Within r2SCAN meta-GGA, Au2MgBa(10-10) (R-3m) (8.1 Å film) is found to have an average nearest-neighbor distance ⟨dNN⟩ of 2.862 Å, a slab thickness between the outermost nuclei of 6.878 Å and a closest atom–atom distance of 2.667 Å.
Within AM05, a beryllium dopant on a silicon site in Ta2Si (I4/mcm) (25% Be) is found to have a density of states within about 0.4 eV of the Fermi energy of 0.508 states/eV per atom.
Within DFT-LDA, Rb2SrZn2SeS3 (Cm) (remark: doubtful) is found to have a harmonic mean of the directional hole effective masses of 0.927 m_e.
ZnY3N (Cmcm) was studied in r2SCAN meta-GGA, where its a-axis lattice constant equals 3.574 Å, its cell parameter along the b axis equals 12.67 Å, its unit-cell parameter c equals 9.478 Å, its ρ_calc equals 5.357 g/cm³, its average nearest-neighbor distance ⟨dNN⟩ equals 2.561 Å and its closest atom–atom distance equals 2.433 Å.